First-principles data

hexagonal Hf<sub>2</sub>CO<sub>2</sub> (P6<sub>3</sub>/mmc, no. 194)
functional: r2SCAN+rVV10
V/N: 11.9 Å³ per atom